Sn adatom on freestanding monolayer 1T-SnSe2 by r2SCAN+rVV10 (remark: depends on the cell's size; a carrier spreads over the cell; such values missed their lab check) => transition level ε(+2/+1) measured from the VBM 0.16 eV, transition level ε(+2/+1) measured down from the CBM 0.95 eV, (+2/+1) charge transition level relative to the vacuum level -6.18 eV, transition level ε(+1/0) measured from the VBM 0.65 eV, donor ionization energy (+1/0) 0.45 eV, (+1/0) charge transition level relative to the vacuum level -5.69 eV
gas-phase reaction AlCl2(NHMe) → AlHCl2 + HN=CH2 by PBE0-D3(BJ) => imaginary frequency of the transition state (absolute value) 470 cm⁻¹, C-H distance of the breaking bond at the TS 1.854 Å, Al-N distance of the breaking bond at the TS 1.941 Å, interatomic distance between aluminum and hydrogen in the transition state, for the bond that forms 1.671 Å